Calculated properties

Within r²SCAN, MgNi$_2$In (P6$_3$/mmc, hexagonal) is found to have a calculated E$_g$ of 0.00 eV. NiSnF$_6$ (R$\bar{3}$, rhombohedral) (-3% strain applied along the [0001] axis) was studied in LAK, where its max. atomic spin moment m$_s$ equals 1.805 Bohr magnetons. Be$_4$IrIn (F$\bar{4}$3m, cubic) was studied in SevenNet-0+D3(BJ) (machine-learned potential), where its cell volume per atom equals 10.3 Å³/atom. ordered In$_{0.5}$Al$_{0.5}$BP$_2$ (Pm, monoclinic) was studied in r²SCAN, where its cell volume per atom equals 17.1 Å³/atom.